Computed values

W (Im3̄m, no. 229), carbon interstitial (Cᵢ), most stable site, C next to 6 W, C taken from diamond / RPBE on rescaled r2SCAN geometries (remark: the same calculation in r2SCAN missed its lab check on heats of solution) / energy of solution ΔE_sol (ZPE not included) 1.86 eV
Si3 Ti5 (P6₃/mcm, no. 193), O bound to the Si vacancy, O next to 3 Ti, including the vacancy's formation, O taken from O2 gas, removed Si referred to the pure element / RPBE on rescaled r2SCAN geometries (remark: not checked against measurements; a site further from the vacancy may bind it more) / energy of solution ΔE_sol (ZPE not included) -0.50 eV / energy of solution corrected for zero-point vibrations using r2SCAN frequencies -0.48 eV
one Ru interstitial in phosphorus-doped silica glass with one P per eight Si, charge +2, Fermi level at mid-gap, mean over cells' lowest sites / r2SCAN+rVV10 on r2SCAN geometries (remark: not checked against measurements; the glass is a bond-switching model) / formation energy in the Ru-rich limit (bulk Ru reference) 5.52 eV / solution energy referenced to the isolated Ru atom -1.15 eV
TaSi2 (P6222), interstitial Mg / optB86b-vdW on r2SCAN geometries (remark: not checked against measurements; it pushes an atom of Si off its site) / Mg defect formation energy (reference: elemental bulk Mg) 5.03 eV
Al2 Cu1 (I4/mcm, no. 140), tungsten on the copper site (W_Cu) / RPBE on r2SCAN geometries (remark: not checked against measurements) / dissolution energy of W with elemental bulk W and Cu as reference states 1.62 eV
Al_i in amorphous Al₂SiO₅, charge +3, Fermi level at mid-gap, mean over cells' lowest sites / r2SCAN (remark: not checked against measurements; a learned potential made the glass) / formation energy in the Al-rich limit (bulk Al reference) -1.13 eV / solution energy referenced to the isolated Al atom -4.72 eV
IrAl (Pm-3m), S trapped at a vacancy of Al, S next to 6 Ir and 2 Al, including the vacancy's formation, S taken from H2S with release of H2, removed Al referred to the pure element / RPBE on rescaled r2SCAN geometries (remark: not checked against measurements; the real crystal is probably full of vacancies, unlike this ideal one) / energy of solution ΔE_sol (ZPE not included) 4.72 eV / energy of solution corrected for zero-point vibrations using r2SCAN frequencies 4.63 eV
Al3 Ni2 (P3̄m1, no. 164), hydrogen interstitial (Hᵢ), most stable site, H next to 1 Ni and 1 Al, H taken from H2 gas / r2SCAN+rVV10 on rescaled r2SCAN geometries (remark: not checked against measurements) / energy of solution ΔE_sol (ZPE not included) 0.33 eV / energy of solution corrected for zero-point vibrations using r2SCAN frequencies 0.40 eV
amorphous SiO₂ (low density), one He atom, at one cell's lowest site, centred 3.09 Å from the nearest atom of the undisturbed glass, closest contact He to O 3.10 Å / r2SCAN on r2SCAN+rVV10 geometries (remark: not checked against measurements; the glass is a bond-switching model) / E(host + dissolved gas) − E(host) − E(free gas) -0.01 eV
interstitially incorporated Mo in H-containing amorphous SiBCN (8% H), charge 0, mean over cells' lowest sites / r2SCAN (remark: not checked against measurements; the glass is a bond-switching model; the guest binds to a flaw of the glass in some cells; the glass settled further in some cells) / formation energy in the Mo-rich limit (bulk Mo reference) 0.45 eV / solution energy referenced to the isolated Mo atom -5.16 eV
Al1 Ru1 (Pm3̄m, no. 221), zinc on the aluminum site (Zn_Al), rich limits set by the pure elements or spontaneous vacancies, ignoring other compounds / RPBE on r2SCAN geometries (remark: not checked against measurements) / dissolution energy of Zn from bulk Zn (Ru-rich) 0.39 eV / dissolution energy of Zn from bulk Zn (Al-rich) 1.66 eV
TiAl (P4/mmm), P trapped at a vacancy of Ti, P next to 7 Ti and 5 Al, one Al atom moved from its own site to a site of Ti, including the vacancy's formation, P taken from P2 gas, removed Ti referred to the pure element / PBEsol on rescaled r2SCAN geometries (remark: not checked against measurements; run without spin, though r2SCAN would give the crystal moments) / energy of solution ΔE_sol (ZPE not included) -1.79 eV / energy of solution corrected for zero-point vibrations using r2SCAN frequencies -1.78 eV
N1 Zr1 (Fm3̄m, no. 225), sodium on the zirconium site (Na_Zr) / RPBE on r2SCAN geometries (remark: not checked against measurements) / dissolution energy of Na with elemental bulk Na and Zr as reference states 2.08 eV
an extra Cu atom in hydrogenated amorphous carbon (a-C:H) with 36% H, charge +1, Fermi level at mid-gap, mean over cells' lowest sites / r2SCAN+rVV10 on r2SCAN geometries (remark: not checked against measurements; the glass is a bond-switching model; the glass settled further in some cells) / formation energy in the Cu-rich limit (bulk Cu reference) 2.09 eV / solution energy referenced to the isolated Cu atom -2.05 eV
Mo1 Si2 (I4/mmm, no. 139), germanium interstitial (Geᵢ) / optB86b-vdW on r2SCAN geometries (remark: not checked against measurements; may not be converged with the cell's size; a lower, disordered structure isn't counted; it pushes an atom of Si off its site) / Ge defect formation energy (reference: elemental bulk Ge) 5.69 eV
non-crystalline SiO₂ with 1 mol of OH per 6 mol of Si (simulation cell Si₃₆O₇₅H₆), one CO molecule, at one cell's lowest site, centred 3.17 Å from the nearest atom of the undisturbed glass, closest contact C to O 3.15 Å / rev-vdW-DF2 on r2SCAN+rVV10 geometries (remark: not checked against measurements; the glass is a bond-switching model) / E(host + dissolved gas) − E(host) − E(free gas) -0.29 eV
ordinary-density a-SiO₂ from a bond-switching model, with one extra In atom, charge +3, Fermi level at mid-gap, mean over cells' lowest sites / HSE06 on r2SCAN geometries (remark: not checked against measurements; the glass is a bond-switching model) / solution energy referenced to the isolated In atom 4.24 eV
Ga_i in amorphous SiO₂, charge +3, Fermi level at mid-gap, mean over cells' lowest sites / DD-PBE0 on r2SCAN geometries (remark: not checked against measurements; a learned potential made the glass) / solution energy referenced to the isolated Ga atom 1.97 eV
TiAl3 (I4/mmm), O trapped at a vacancy of Al, the lowest of the inequivalent Al sites, O next to 2 Al and 2 Ti, including the vacancy's formation, O taken from O2 gas, removed Al referred to the pure element / r2SCAN (remark: not checked against measurements) / energy of solution ΔE_sol (ZPE not included) -1.07 eV / zero-point-corrected energy of solution ΔE_sol -1.05 eV
TiC (Fm-3m), Si on Ti's site, rich limits set by the pure elements or spontaneous vacancies, ignoring other compounds / PBEsol on r2SCAN geometries (remark: not checked against measurements) / dissolution energy of Si from bulk Si (Ti-rich) 2.93 eV / dissolution energy of Si from bulk Si (C-rich) 2.26 eV
threefold-coordinated (sp²) amorphous BN, one HF molecule, at one cell's lowest site, centred 2.66 Å from the nearest atom of the undisturbed glass, closest contact H to N 1.68 Å / r2SCAN on r2SCAN+rVV10 geometries (remark: not checked against measurements; the glass is a bond-switching model; for the intact gas, which may also react with the glass) / E(host + dissolved gas) − E(host) − E(free gas) -0.48 eV
an extra Rh atom in hydrogenated amorphous silicon carbonitride (SiCN:H) with 39% H, charge +2, Fermi level at mid-gap, mean over cells' lowest sites / HSE06 on r2SCAN geometries (remark: not checked against measurements; the glass is a bond-switching model; the glass settled further in some cells) / solution energy referenced to the isolated Rh atom -0.55 eV
amorphous carbon-doped silicon oxide (SiCOH) with a methyl/Si molar ratio of two thirds (represented by Si₂₇C₁₈O₄₅H₅₄), one He atom, at one cell's lowest site, centred 2.83 Å from the nearest atom of the undisturbed glass, closest contact He to H 2.83 Å / PBE0-D3(BJ) on r2SCAN+rVV10 geometries (remark: not checked against measurements; the glass is a bond-switching model) / E(host + dissolved gas) − E(host) − E(free gas) -0.05 eV
Al3 Nb1 (I4/mmm, no. 139), F bound to the Al vacancy, the lowest of the inequivalent Al sites, F next to 1 Al and 2 Nb, including the vacancy's formation, F taken from F2 gas, removed Al referred to the pure element / r2SCAN+rVV10 on rescaled r2SCAN geometries (remark: not checked against measurements) / energy of solution ΔE_sol (ZPE not included) 0.19 eV / energy of solution corrected for zero-point vibrations using r2SCAN frequencies 0.21 eV